First-principles data

Compound & Space group & System & Functional & Mean B–N distance (defect B to 3 N neighbours) [angstrom] & d(C–N) at the defect [angstrom] \\
\hline
β-Si3N4 & P63/m & B on Si's site next to C on N's site, charge +1, C1 symmetry & HSE06 at r2SCAN's lattice & 1.488 & 1.539 \\